Calculated properties

With AM05, we obtain for the monoclinic BaInGa2Ge (100) surface (space group C2) (film thickness 9.7 Å) (remark: doubtful: it includes the strain energy of another functional's geometry) a surface energy of 0.51 J m-2. With DFT (PBEsol), we obtain for the monoclinic Ag2Te2Se (100) surface (space group C2/m) (film thickness 3.5 Å) a near-Fermi-level density of states (DOS, window half-width ≈ 0.2 eV) of 0.659 states/eV per atom. Calculations on the orthorhombic KNa2P (100) surface (space group Pmmn) (film thickness 19.6 Å) with DFT-LDA yield an electron affinity χ of 3.28 eV. With r²SCAN+D3(BJ)+SOC, we obtain for monoclinic Sc6Bi2SbSe3 (space group C2/m) a volume per atom of 22.8 Å3/atom. With PET-MAD-S 1.6+D3(BJ) (machine-learned potential), we obtain for triclinic GaPS3Se (space group P1) a volume per atom of 23.1 Å3/atom. With r2SCAN meta-GGA, we obtain for Co substituting for Cu (next to 2 Cu, 6 Ni and 4 Sn) in Ni3Cu3Sn2 (space group Pmmm) (1 in 12) a near-Fermi-level density of states (DOS, window half-width ≈ 0.4 eV) of 0.499 states/eV per atom and an electron spin polarization in an energy window around E_F of -3.78 %. Calculations on neutral v_Cd (site 6 of 6) in rhombohedral Cd6HgS5Se2 (space group R3m) (42-atom cell, chemical potentials of the pure elements) with r2SCAN meta-GGA yield a formation energy E_f of 4.46 eV. With OFR2, we obtain for orthorhombic YLuO3 (space group Pnma) an onset of the high-absorption region (α ≥ 10/μm) of 5.158 eV, a reflectivity at 589 nm of 13.91 %, a real refractive index (589 nm) of 2.190, a 589 nm extinction coefficient of 0.000, a real refractive index (193 nm) of 2.703 and a 193 nm extinction coefficient of 0.997.